{"compound": "NiSi2", "space_group": "Fm-3m", "system": "Ir on Si's site", "method": "optB86b-vdW on r²SCAN geometries", "remark": "not checked against measurements; may not be converged with the cell's size", "Ir impurity formation energy, referenced to bulk Ir and bulk Si [eV]": -0.53}
{"compound": "Pt atom inserted into amorphous Si₃N₄", "system": "defect charge +1, EF at mid-gap, mean over cells (lowest-energy site in each)", "method": "DD-PBE0 on r²SCAN geometries", "remark": "not checked against measurements; a learned potential made the glass; the guest binds to a flaw of the glass in some cells", "formation energy with μ_Pt set to the energy of an isolated Pt atom [eV]": -2.68}
{"compound": "Ni₂Al₃", "space_group": "#164", "system": "Rh replacing Al, most stable of the symmetry-inequivalent sites, chemical-potential limits from the pure elements or the onset of spontaneous vacancies, other compounds neglected", "method": "RPBE on r²SCAN geometries", "remark": "not checked against measurements", "heat of solution of bulk rhodium at the Ni-rich limit [eV]": 0.06, "heat of solution of bulk rhodium at the Al-rich limit [eV]": 1.05}
{"compound": "Ni₂Si (dinickel silicide)", "space_group": "#62", "system": "interstitial Be", "method": "RPBE on r²SCAN geometries", "remark": "not checked against measurements", "heat of solution of Be from bulk beryllium [eV]": 1.96}
{"compound": "Ta₅N₆", "space_group": "#193", "system": "Sb replacing N", "method": "PBEsol on r²SCAN geometries", "remark": "not checked against measurements", "Sb impurity formation energy, referenced to bulk Sb and N₂ [eV]": 7.12}
{"compound": "NbC", "space_group": "Fm-3m", "system": "interstitial Cl, most stable site, Cl taken from HCl with release of H2", "method": "r²SCAN+rVV10 on rescaled r²SCAN geometries", "remark": "not checked against measurements; the defect's cell may have distorted, which slightly raises its energy; the small cell strains the interstitial, raising its energy", "energy of solution ΔE_sol (ZPE not included) [eV]": 7.49, "solution energy including r2SCAN zero-point energy [eV]": 7.50}
{"compound": "WC", "space_group": "P-6m2", "system": "Zn on W's site, rich limits set by the pure elements or spontaneous vacancies, ignoring other compounds", "method": "PBEsol on r²SCAN geometries", "remark": "not checked against measurements", "heat of solution of bulk zinc at the W-rich limit [eV]": 4.87, "heat of solution of bulk zinc at the C-rich limit [eV]": 4.38}
{"compound": "RuSi", "space_group": "Pm-3m", "system": "Mn on Si's site, rich limits set by the pure elements or spontaneous vacancies, ignoring other compounds", "method": "PBEsol on r²SCAN geometries", "remark": "not checked against measurements; may not be converged with the cell's size", "heat of solution of bulk manganese at the Ru-rich limit [eV]": -0.04, "heat of solution of bulk manganese at the Si-rich limit [eV]": 0.88}
{"compound": "Ge atom inserted into amorphous AlN", "system": "q = 0, ensemble mean over amorphous models, lowest-energy site in each", "method": "r²SCAN+rVV10 on r²SCAN geometries", "remark": "not checked against measurements; a learned potential made the glass", "incorporation energy with respect to bulk Ge [eV]": 2.07, "formation energy with μ_Ge set to the energy of an isolated Ge atom [eV]": -1.99}
{"compound": "extra Ni atom in organosilicate glass (SiCOH) with one methyl group to three Si", "system": "defect charge +1, EF at mid-gap, mean over cells (lowest-energy site in each)", "method": "r²SCAN+rVV10 on r²SCAN geometries", "remark": "not checked against measurements; the glass is a bond-switching model", "incorporation energy with respect to bulk Ni [eV]": 2.62, "formation energy with μ_Ni set to the energy of an isolated Ni atom [eV]": -2.22}
{"compound": "Ta₄N₅", "space_group": "#87", "system": "Ga replacing Ta, Δμi ≤ 0 and vacancy E_f ≥ 0 as the only bounds on the rich limits, no limits from other compounds", "method": "RPBE on r²SCAN geometries", "remark": "not checked against measurements", "heat of solution of bulk gallium at the Ta-rich limit [eV]": 3.07, "heat of solution of bulk gallium at the N-rich limit [eV]": 1.30}
{"compound": "MoSi₂ (molybdenum disilicide)", "space_group": "#139", "system": "In replacing Si, Δμi ≤ 0 and vacancy E_f ≥ 0 as the only bounds on the rich limits, no limits from other compounds", "method": "optB86b-vdW on r²SCAN geometries", "remark": "not checked against measurements; may not be converged with the cell's size", "heat of solution of bulk indium at the Mo-rich limit [eV]": 1.50, "heat of solution of bulk indium at the Si-rich limit [eV]": 2.19}
{"compound": "Ni (nickel)", "space_group": "#225", "system": "interstitial S, FM, ground-state site, S–Ni CN = 6, μ_S from H₂S less the released H₂", "method": "r²SCAN on rescaled RPBE geometries", "remark": "not checked against measurements; this functional tends to overestimate metals' moments", "energy of solution ΔE_sol (ZPE not included) [eV]": 2.70, "ZPE-corrected solution energy (ZPE from RPBE) [eV]": 2.64}
{"compound": "RuO2", "space_group": "P42/mnm", "system": "N trapped at a vacancy of Ru, N next to 1 O, one O atom moved from its own site to a site of Ru, including the vacancy's formation, N taken from NH3 with release of H2, removed Ru referred to the pure element", "method": "RPBE on rescaled r²SCAN geometries", "remark": "not checked against measurements; run without spin, though r2SCAN would give the crystal moments", "energy of solution ΔE_sol (ZPE not included) [eV]": 4.72, "solution energy including r2SCAN zero-point energy [eV]": 4.36}
{"compound": "Mo3Al", "space_group": "Pm-3n", "system": "Cd on Al's site", "method": "RPBE on r²SCAN geometries", "remark": "not checked against measurements", "Cd impurity formation energy, referenced to bulk Cd and bulk Al [eV]": 2.40}
{"compound": "extra magnesium atom in amorphous SiOₓ where x = 1.75", "system": "defect charge +1, EF at mid-gap, mean over cells (lowest-energy site in each)", "method": "HSE06 on r²SCAN geometries", "remark": "not checked against measurements; the glass is a bond-switching model", "formation energy with μ_Mg set to the energy of an isolated Mg atom [eV]": -0.03}
{"compound": "RhSi", "space_group": "Pnma", "system": "C trapped at a vacancy of Si, C next to 5 Rh, including the vacancy's formation, C taken from CH4 with release of H2, removed Si referred to the pure element", "method": "r²SCAN+rVV10 on rescaled r²SCAN geometries", "remark": "not checked against measurements", "energy of solution ΔE_sol (ZPE not included) [eV]": 5.47, "solution energy including r2SCAN zero-point energy [eV]": 4.87}
{"compound": "W atom inserted into amorphous Si₄O₅N₂", "system": "defect charge +2, EF at mid-gap, mean over cells (lowest-energy site in each)", "method": "r²SCAN+rVV10 on r²SCAN geometries", "remark": "not checked against measurements; a learned potential made the glass", "incorporation energy with respect to bulk W [eV]": 5.84, "formation energy with μ_W set to the energy of an isolated W atom [eV]": -2.52}
{"compound": "extra Be atom in organosilicate glass (SiCOH) with CH₂ as a quarter of its bridges", "system": "defect charge +2, EF at mid-gap, mean over cells (lowest-energy site in each)", "method": "DD-PBE0 on r²SCAN geometries", "remark": "not checked against measurements; the glass is a bond-switching model", "formation energy with μ_Be set to the energy of an isolated Be atom [eV]": -2.29}
{"compound": "V₂AlC (vanadium aluminum carbide)", "space_group": "#194", "system": "Hf replacing vanadium", "method": "RPBE on r²SCAN geometries", "remark": "not checked against measurements", "Hf impurity formation energy, referenced to bulk Hf and bulk V [eV]": 0.35}
{"compound": "ZrB₂ (zirconium diboride)", "space_group": "#191", "system": "La replacing Zr", "method": "DFT (r2SCAN)", "remark": "not checked against measurements; may not be converged with the cell's size", "La impurity formation energy, referenced to bulk La and bulk Zr [eV]": 4.29}
{"compound": "HfB₂ (hafnium diboride)", "space_group": "#191", "system": "interstitial Mn", "method": "optB86b-vdW on r²SCAN geometries", "remark": "not checked against measurements; may not be converged with the cell's size; it pushes an atom of B off its site", "heat of solution of Mn from bulk manganese [eV]": 8.37}
{"compound": "TiB₂ (titanium diboride)", "space_group": "#191", "system": "F at a vacancy trap on the Ti sublattice, F coordination: 1 B, incl. E_f(V_Ti) vs. elemental Ti, F source: F₂ gas", "method": "PBEsol on rescaled r²SCAN geometries", "remark": "not checked against measurements", "energy of solution ΔE_sol (ZPE not included) [eV]": 6.27, "solution energy including r2SCAN zero-point energy [eV]": 6.31}
{"compound": "RhAl (rhodium aluminide)", "space_group": "#221", "system": "Y replacing Al", "method": "optB86b-vdW on r²SCAN geometries", "remark": "not checked against measurements", "Y impurity formation energy, referenced to bulk Y and bulk Al [eV]": 1.35}